Calculated properties

Calculations on the (112) NiCuCa2N2 surface (P4_2/mnm, No. 136) with DFT-PBEsol yield a specific surface energy of 1.29 J m⁻².